Q: What does HSE06 hybrid DFT give for a tellurium atom occupying a sulfur lattice site (next to 1 Ag, 2 Cr and 1 Ti) in AgCrTiS4 [#24] (sublattice concentration 1/16)?
A: The calculated widest gap near the Fermi level is 0.494 eV, the calculated gap between filled and empty levels is 0.494 eV, the net spin moment of the cell is 12 μB and the largest spin moment on one atom is 2.944 μB.

Task: estimate the DFT (PBEsol) result for a germanium atom occupying an antimony lattice site in LiTl2SbCl6 [#12] (sublattice concentration 1/4).
Answer: net spin moment of the cell 1 μB and largest spin moment on one atom 0.263 μB

Q: What does HSE06 hybrid DFT give for SrNbO3 [#62]?
A: The density of states within about 0.4 eV of the Fermi level is 0.237 states/eV per atom.

Q: What does RPA@PBEsol give for CoNiPt2 [P4/mmm] (remark: doubtful: it includes the strain energy of another functional's geometry)?
A: The energy of mixing from CoPt and NiPt in the P4/mmm structure is -4.797 meV/atom.

Q: What does DFT (PBEsol) give for the (010) surface of Mg4La2PtCu [Amm2] (4.3 Å film)?
A: The work function is 2.88 eV.

Q: What does r2SCAN meta-GGA give for Zr2FeIn [#123] (remark: doubtful: it relaxed to a cell whose proportions differ from the given one's by over 8%)?
A: The calculated band gap is 0.00 eV.

Task: estimate the r2SCAN+rVV10 result for ZrTe [P4/nmm].
Answer: formation energy -1.03 eV/atom

Q: What does DFT (PBEsol) give for Ti5Se4 [#87]?
A: The volume is 17.5 Å³/atom.